Calculations on the N_O defect in amorphous InGaZnO₄ with a low mass density of 4.75 g cm⁻³ (first shell of the O site before the defect is introduced: Ga at 1.82 Å, In at 2.06 and 2.11 Å) with HSE06 (relaxed in HSE06) (remark: a learned potential made the glass; not checked against measurements, and a related check on crystals missed; one site in one model) yield a reaction energy E_r for occupying the vacant O site from ½N₂ (charge state going from 0 to -1, electron chemical potential at the CBM, negative if downhill) of 1.02 eV and a reaction energy E_r for occupying the vacant O site from ½N₂ (charge state going from +2 to -1, electron chemical potential at the CBM, negative if downhill) of 0.41 eV.